Q: What does r2SCAN give for LuNiZn4 (P-6m2)?
A: The Lu 5d partial density of states at the Fermi level per eV per Lu atom is 1.05, the Lu 4f partial density of states at the Fermi level per eV per Lu atom is 0.002, the Ni 3d partial density of states at the Fermi level per eV per Ni atom is 0.59 and the Zn 3d partial density of states at the Fermi level per eV per Zn atom is 0.011.

Task: estimate the r2SCAN result for Ni4PtGa3 (Pmma).
Answer: Ni 3d partial density of states at the Fermi level per eV per Ni atom 0.69, Pt 5d partial density of states at the Fermi level per eV per Pt atom 0.45, Ga 4s partial density of states at the Fermi level per eV per Ga atom 0.040 and Ga 4p partial density of states at the Fermi level per eV per Ga atom 0.25

Q: What does r2SCAN+rVV10 give for InSn2Sb (I-42d)?
A: The In 5s partial density of states at the Fermi level per eV per In atom is 0.001, the In 5p partial density of states at the Fermi level per eV per In atom is 0.013, the Sn 5s partial density of states at the Fermi level per eV per Sn atom is 0.002, the Sn 5p partial density of states at the Fermi level per eV per Sn atom is 0.013, the Sb 5s partial density of states at the Fermi level per eV per Sb atom is 0.002 and the Sb 5p partial density of states at the Fermi level per eV per Sb atom is 0.012.

Q: What does r2SCAN give for Ti2RhIr (Fm-3m)?
A: The Ti 3d partial density of states at the Fermi level per eV per Ti atom is 0.99, the Rh 4d partial density of states at the Fermi level per eV per Rh atom is 0.77 and the Ir 5d partial density of states at the Fermi level per eV per Ir atom is 0.40.

Q: What does r2SCAN give for Ti2Ta3W2 (C2/m)?
A: The Ti 3d partial density of states at the Fermi level per eV per Ti atom is 1.38, the Ta 5d partial density of states at the Fermi level per eV per Ta atom is 0.94 and the W 5d partial density of states at the Fermi level per eV per W atom is 0.62.

Q: What does r2SCAN+rVV10 give for ZnSb (zinc monoantimonide) (Imm2)?
A: The Zn 3d partial density of states at the Fermi level per eV per Zn atom is 0.012, the Sb 5s partial density of states at the Fermi level per eV per Sb atom is 0.020 and the Sb 5p partial density of states at the Fermi level per eV per Sb atom is 0.43.

Q: What does r2SCAN give for Fe3Co5 (Im-3m)?
A: The Fe 3d partial density of states at the Fermi level per eV per Fe atom is 0.44 and the Co 3d partial density of states at the Fermi level per eV per Co atom is 0.50.

Task: estimate the r2SCAN result for Sc4RhCu3 (Pmmm).
Answer: Sc 3d partial density of states at the Fermi level per eV per Sc atom 0.77, Rh 4d partial density of states at the Fermi level per eV per Rh atom 0.42 and Cu 3d partial density of states at the Fermi level per eV per Cu atom 0.13